Computed values

Task: estimate the BLYP result for the (100) surface of Hf3SiO8 (Cmmm) (9.9 Å film).
Answer: electron affinity 4.4 eV

Task: estimate the GGA-PBEsol result for ε-SnCu3(100) (Pmmn) (t_film = 6.4 Å) (remark: doubtful).
Answer: density of states within about 0.2 eV of the Fermi level 0.392 states/eV per atom

Task: estimate the rVV10 result for a two-dimensional crystal of BiSnSbTe4 (R3m) (layer count 2).
Answer: computed band gap 0.4 eV

Task: estimate the r2SCAN+D3(BJ) result for a two-dimensional crystal of Pt4SSe7 (Pm) (layer count 2).
Answer: mean distance to the nearest neighbour 2.471 Å, height between the outermost atoms 8.070 Å and mean spacing of the layers 5.395 Å

Task: estimate the GFN1-xTB (tight binding) result for RuCo3Si8 (Pm-3m).
Answer: bulk modulus 157 GPa

Task: estimate the SevenNet-l3i5 (machine-learned potential) result for TiZrN(010) (Cmmm) (t_film = 15.4 Å).
Answer: surface energy 1.5 J/m2

Q: What does GGA-PBEsol give for the point defect Pb_Ag in AgPdMg2 (P4/mmm) (1 out of 8)?
A: The density of states within about 0.4 eV of the Fermi level is 0.330 states/eV per atom.

Q: What does GGA-PBE give for the (001) surface of CoCrSi2 (P21) (13.7 Å film)?
A: The net magnetic moment is 0.3 μB/atom.

Task: estimate the GGA-PBE result for the neutral point defect V_Al in AlGa3O6 (Cm) (40-atom supercell, referenced to the pure elements).
Answer: formation energy 11.9 eV

Task: estimate the GGA-PBE result for a neutral Li interstitial in Hf3ZrO8 (I-42m) (24-atom cell, from the pure elements) (remark: doubtful).
Answer: formation energy 1.9 eV

Q: What does GGA-PBEsol give for Al2NP(11-20) (P3m1) (t_film = 7.0 Å) (remark: doubtful: it includes the strain energy of another functional's geometry)?
A: The surface energy is 0.5 J/m2.

Task: estimate the r²SCAN result for Al2AsBi(11-20) (R3m) (t_film = 8.6 Å).
Answer: electron affinity 3.9 eV

Task: estimate the optB86b-vdW result for NiCoSi2(001) (P21) (t_film = 13.4 Å).
Answer: density of states within about 0.2 eV of the Fermi level 0.493 states/eV per atom

Q: What does PET-OMat-S (machine-learned potential) give for CrMoSi2 (P21)?
A: The bulk modulus is 186 GPa.

Task: estimate the GGA-PBEsol result for AlGa4InN6 (P3m1).
Answer: computed widest gap near the Fermi level 0.998 eV and computed gap between filled and empty levels 0.998 eV

Q: What does PBE0 give for the neutral point defect V_K (next to 3 Br and 3 Cl) in K3Cl2Br (P-6m2) (supercell size: 24 atoms)?
A: The computed widest gap near the Fermi level is 5.651 eV, the computed gap between filled and empty levels is 0.000 eV, the net spin moment of the cell is 1 μB and the largest spin moment on one atom is 0.240 μB.

Q: What does DFT-LDA give for CuMgO2(001) (I41/amd) (t_film = 6.8 Å)?
A: The mean distance to the nearest neighbour is 2.001 Å, the distance between the film's outermost nuclei is 4.648 Å and the shortest distance between two atoms is 2.000 Å.

Task: estimate the GGA-PBE result for WV (Cmmm).
Answer: density of states within about 0.2 eV of the Fermi level 0.927 states/eV per atom and mean Fermi velocity 4.799 10⁵ m/s

Task: estimate the GGA-PBEsol result for a (100)-oriented surface of yttrium nickel borocarbide (YNi2B2C) (I4/mmm) (t_film = 7.0 Å).
Answer: work function 4.2 eV

Q: What does DFT-LDA give for the point defect Zr_Y in tetragonal yttrium dicarbide (I4/mmm) (1 out of 8) (remark: doubtful: it includes the strain energy of another functional's geometry)?
A: The substitution energy is 0.5 eV.

Task: estimate the SevenNet-0 (machine-learned potential) result for Sc6GaB2Al3N12 (P31m).
Answer: highest zone-centre vibration of the computed cell 983.7 cm⁻¹

Task: estimate the HSE06@PBE result for Al2Ga2AsP3 (Fmm2).
Answer: computed band gap 2.2 eV

Q: What does GGA-PBEsol give for NbHfC2(11-20) (P-6m2) (t_film = 9.6 Å)?
A: The density of states within about 0.2 eV of the Fermi level is 0.627 states/eV per atom.

Task: estimate the GGA-PBE result for Bi2In2Ni3(010) (C2/m) (t_film = 10.4 Å).
Answer: surface energy 0.8 J/m2

Task: estimate the optB88-vdW result for ReSb4(010) (P-1) (t_film = 12.9 Å).
Answer: work function 4.6 eV

Task: estimate the GGA-PBEsol result for Sb4Se3Te3 (C2/m) (remark: without LO-TO splitting).
Answer: highest zone-center phonon frequency 186 cm-1

Q: What does PBE+D3(BJ) give for the neutral point defect V_O (next to 4 Sn) in ZnSn3O4 (Pmm2) (32-atom supercell, referenced to the pure elements)?
A: The formation energy is 4.0 eV.

Q: What does HSE give for the (11-20) surface of Al3BAs4 (R3m) (3.8 Å film)?
A: The ionization energy is 5.9 eV.

Q: What does GGA-PBE give for Sb substituting for Mg in MgZn2O3 (P-3m1) (under +3% of biaxial strain in the (0001) plane ({111} on the underlying cubic axes), 1 in 4) (remark: doubtful: it includes the strain energy of another functional's geometry)?
A: The substitution energy is 6.5 eV.

Task: estimate the GGA-PBE result for the (100) surface of NbW (Cmmm) (4.8 Å film).
Answer: density of states within about 0.2 eV of the Fermi level 1.368 states/eV per atom

Task: estimate the r²SCAN result for the (111) surface of Cu2O (Pn-3m) (9.8 Å film).
Answer: mean distance to the nearest neighbour 1.839 Å, distance between the film's outermost nuclei 8.689 Å and shortest distance between two atoms 1.813 Å

Q: What does optB88-vdW give for β-silicon nitride(0001) (t_film = 4.4 Å) (remark: doubtful: it includes the strain energy of another functional's geometry)?
A: The surface energy is 3.1 J/m2.
In the lab, Si3N4 (phase not stated) shows a mean surface energy of 1.8 J/m² (clean powder surface).